First-principles data

At the r²SCAN level, the (101) surface of Ru2Co3Al5 [P4/mmm] (11.3 Å film) shows a mean NN distance of 2.439 Å, an extent of the slab's atomic coordinates along the surface normal of 10.58 Å and a shortest interatomic distance d_min of 2.356 Å.

According to r²SCAN, the (1 0 0) monoclinic Rh2Y2Zn surface [C2/c] (film 9.5 angstroms in thickness) has a mean NN distance of 2.622 Å, an extent of the slab's atomic coordinates along the surface normal of 7.698 Å and a shortest interatomic distance d_min of 2.528 Å.

According to r²SCAN, the (10-10) hexagonal As2La2Pt surface [P6_3/mmc] (film 7.5 angstroms in thickness) has a mean NN distance of 2.806 Å, an extent of the slab's atomic coordinates along the surface normal of 6.135 Å and a shortest interatomic distance d_min of 2.404 Å.

At the r²SCAN level, the (0 0 1) orthorhombic N3Sc2Zr surface [Immm] (film 19.1 angstroms in thickness) shows a mean NN distance of 2.205 Å, an extent of the slab's atomic coordinates along the surface normal of 17.36 Å and a shortest interatomic distance d_min of 2.120 Å.